[r²SCAN+rVV10] Si(111) with one F bonded to every outermost Si atom, etch step (*Si)SiF3 + Cl(g) → *Si• + SiClF3(g) (Cl• breaking the last Si-Si back bond; once the site has reacted with 2 F2), A = 1.15 nm² per surface cell (remark: an adsorbed atom starts beneath the surface): zero-point correction to the activation barrier from the adsorbed state = -0.01 eV
[r²SCAN+rVV10] hydrogen-passivated Ge(100)-2×1 surface with one hydrogen atom on each dimer atom, etch step (*Ge)2(*GeH)GeBr + HBr(g) → (*Ge)2GeBr2 + *GeH2 (HBr breaking the Ge-Ge dimer bond), 1.28 nm² slab model: ZPE correction to the activation energy from the adsorbed state = -0.07 eV, transition-state ZPVE relative to that of the separated reactants = -0.04 eV, ZPE correction to the reactant adsorption energy = 0.03 eV, change in zero-point energy from the separated reactants to the product = 0.05 eV
[r²SCAN+rVV10] (101) face of low cristobalite (SiO₂) bearing 4.9 Cl atoms per nm², etch step (*O)SiCl3 + Cl2(g) → *OCl + SiCl4(g) (Cl2 breaking the last Si-O back bond; once the site has reacted with 2 HCl), 1.63 nm² slab model: ZPE correction to the activation energy from the adsorbed state = -0.02 eV, transition-state ZPVE relative to that of the separated reactants = 0.00 eV, ZPE correction to the reactant adsorption energy = 0.01 eV, zero-point correction ΔE_ZPE to the energy of reaction from isolated reactants to isolated products = -0.01 eV
[r²SCAN+rVV10] β-Si3N4(0001) with 6.0 NH2 and 6.0 NH per nm², reaction N-Zr(C5H5)(NMe2)2* + NH3 + NH3 → N-Zr(C5H5)(NH2)(NMe2)* + HNMe2 + NH3 (co-reactant's ligand exchange; following N-H* + ZrCp(NMe2)3 → N-Zr(C5H5)(NMe2)2* + HNMe2; the grafted Zr is bonded to one NH of the surface), 1.50 nm² cell: zero-point energy correction to the activation barrier from the adsorbed state = -0.13 eV, vibrational zero-point contribution to the saddle-point energy relative to the reactants at infinite separation = 0.05 eV, zero-point correction to the co-adsorption energy of both molecules before reaction = 0.18 eV, ΔZPVE from isolated reactants to isolated products = 0.02 eV